1. PbSnMoO6 (P3): HSE calculated electronic band gap 2.38 eV
2. rhombohedral Sc<sub>6</sub>MnNi (R3m): r²SCAN calculated electronic band gap 0.00 eV
3. CoWO3(BO3) (P1, #1): r²SCAN+U calculated electronic band gap 1.35 eV
4. rhombohedral CdGaMoO<sub>4</sub> (R3m): r²SCAN+U calculated electronic band gap 0.62 eV
5. rhombohedral BaMgAsF (R-3m): HSE calculated electronic band gap 2.38 eV
6. Hg3IrO6 (R-3c): HSE calculated electronic band gap 1.47 eV
7. rock-salt ZnO: HSE calculated electronic band gap 2.73 eV; vs experimental value: ZnO (P63mc): band gap 3.4 eV (0 K)
8. monoclinic Zn<sub>5</sub>N<sub>3</sub> (C2/m): r²SCAN calculated electronic band gap 0.00 eV